When Ti3AlC4 (Pm-3m) (temperature: 1500, phases: crystal) is calculated with r2SCAN meta-GGA, the volume of the crystal at 1500 K from ab initio molecular dynamics is 10.52 Å³/atom.